Calculated properties

| Formula | Case | Theory | Remark | Arrhenius activation energy of molecular desorption (250 °C) [eV] | Log10 of the rate constant of molecular desorption in s⁻¹ (150 °C) | Log10 of the rate constant of molecular desorption in s⁻¹ (250 °C) | Log10 of the rate constant of molecular desorption in s⁻¹ (350 °C) |
|---|---|---|---|---|---|---|---|
| a-SiO2 with a surface OH coverage of 4.1 per nm² | bis(cyclopentadienyl)dihydridomolybdenum adsorbed on a full inhibitor layer of (dimethylamino)trimethylsilane (bound by SiMe3(NMe2) + H* → SiC3H9* + C2H7N; 2.8 per nm²), less one molecule per cell,, surface cell area 1.45 nm² | transition-state theory on HSE06-D3(BJ)//r2SCAN+rVV10 | not checked against measurements; one patch of a glass that a learned potential made; the slab has a lower form; with estimated vibrations | 0.69 | 8.8 | 10.4 | 11.4 |